We ran TASK on an O vacancy–N complex in the interface region of Al2O3 on the Ga-terminated (001) surface of GaAs (0.1 Å into the amorphous Al2O3 from interface 1, the upper cation-terminated (001) face of GaAs against Al2O3) (remark: one site in one model; shallow levels aren't counted) and found that its thermodynamically stable charge state for all Fermi levels in the GaAs gap is -1 e.